Calculated properties

Calculations on the (010) surface of Ga$_{2}$AlP$_{3}$ (Imm2, No. 44) (film thickness 11.7 Å) with MS2 yield an E$_{vac}$ − E$_{VBM}$ of 5.80 eV. Calculations on the (110) surface of cubic SbNa$_{3}$ (Fm$\bar{3}$m, No. 225) (film thickness 10.7 Å) with r2SCAN yield an E$_{vac}$ − E$_{VBM}$ of 3.36 eV. In experiments on SbNa3 (P63/mmc), the ionisation energy is 3.1 eV (film, photoelectric threshold energy, photoemission threshold). Calculations on the (010) surface of HfZrO$_{4}$ (Pc, No. 7) (film thickness 5.0 Å) with PBEsol yield an E$_{vac}$ − E$_{VBM}$ of 7.25 eV. Calculations on a (110) film of LiI (about 11 Å thick, with Br for the outermost I) with HSE06@PBE yield an E$_{vac}$ − E$_{VBM}$ of 5.91 eV.